barium ditelluride (101)/zinc aluminum selenide (100) interface / r2SCAN+rVV10 / work of separation W_sep: 0.63 J/m^2 / shortest interfacial contact distance: 2.59 Å / dipole potential step across the interface: -1.30 eV
Rh(111) on TiN(110) (rock salt structure) / r2SCAN+rVV10 / work of separation W_sep: 4.17 J/m^2 / interfacial work of adhesion (bounded above by 2γ of the metal): 4.17 J/m^2 / contact angle: 56 deg / separation between the metal and substrate slabs: 2.03 Å
P63/mmc Tm(0001) on C2/m Ni3Sn4(20-1) / r2SCAN+rVV10 / work of separation W_sep: 3.10 J/m^2 / shortest interfacial contact distance: 2.55 Å / Φ(Tm) − Φ(Ni3Sn4): -0.92 eV
lead(001)/tantalum nitride (10−11) (ε-TaN type) stack / r2SCAN+rVV10 / work of separation W_sep: 1.38 J/m^2 / interfacial work of adhesion (bounded above by 2γ of the metal): 0.93 J/m^2 / contact angle: 0 deg / separation between the metal and substrate slabs: 1.96 Å
bcc tungsten(111)/cadmium(0001) interface / r2SCAN+rVV10 / work of separation W_sep: 2.76 J/m^2 / shortest interfacial contact distance: 2.82 Å / Φ(W) − Φ(Cd): 0.29 eV
1T'-MoTe2(001)/Ni2In3(01-11) interface / r2SCAN+rVV10 / work of separation W_sep: 0.77 J/m^2 / shortest interfacial contact distance: 2.50 Å / Φ(MoTe2) − Φ(Ni2In3): 0.30 eV
Ta3Al2C(110)/monoclinic hafnium oxide (10-1) interface / r2SCAN+rVV10 (remark: this method failed a lab check: work of separation) / work of separation W_sep: 2.15 J/m^2
I4/mmm MoSi2(001) on I4/mcm TiSb2(101) / r2SCAN+rVV10 / work of separation W_sep: 2.14 J/m^2 / shortest interfacial contact distance: 2.44 Å / Φ(MoSi2) − Φ(TiSb2): 0.30 eV
ruthenium aluminide (110)/rhombohedral oxyfluoride-structured yttrium oxyfluoride (0001) stack / r2SCAN+rVV10 (remark: this method failed a lab check: a work of adhesion's change between two substrates) / work of separation W_sep: 0.48 J/m^2 / interfacial work of adhesion (bounded above by 2γ of the metal): 0.48 J/m^2 / contact angle: 145 deg
strontium(111)/molybdenum disilicide-structured tungsten disilicide (001) stack / r2SCAN+rVV10 (remark: this method failed its lab check) / work of separation W_sep: 2.39 J/m^2 / interfacial work of adhesion (bounded above by 2γ of the metal): 0.86 J/m^2 / contact angle: 0 deg
Cd(0001) on SnO2-ended BaSnO3(001) (cubic perovskite structure) / r2SCAN+rVV10 (remark: this method failed a lab check: a work of adhesion's change between two substrates) / work of separation W_sep: 0.96 J/m^2 / interfacial work of adhesion (bounded above by 2γ of the metal): 0.92 J/m^2 / contact angle: 0 deg
CaIr2P2(0001)/erbium oxyselenide (0001) interface / r2SCAN+rVV10 / work of separation W_sep: 1.04 J/m^2 / shortest interfacial contact distance: 2.12 Å / dipole potential step across the interface: 0.35 eV
TmMg(110)/lutetium oxide (110) interface / r2SCAN+rVV10 (remark: this method failed a lab check: work of separation) / work of separation W_sep: 2.17 J/m^2
R-3m MoB2(10-14) on Fdd2 Ba3P4(010) / r2SCAN+rVV10 (remark: this method failed a lab check: work of separation) / work of separation W_sep: 1.62 J/m^2
hafnium tritelluride (001)/monoclinic molybdenum dioxide (010) interface / r2SCAN+rVV10 / work of separation W_sep: 0.33 J/m^2 / shortest interfacial contact distance: 3.15 Å / Φ(HfTe3) − Φ(MoO2): -1.43 eV
RbLuSe2(10-14)/lanthanum oxyorthosilicate (100) interface / r2SCAN+rVV10 / work of separation W_sep: 0.76 J/m^2 / shortest interfacial contact distance: 2.09 Å / dipole potential step across the interface: 0.86 eV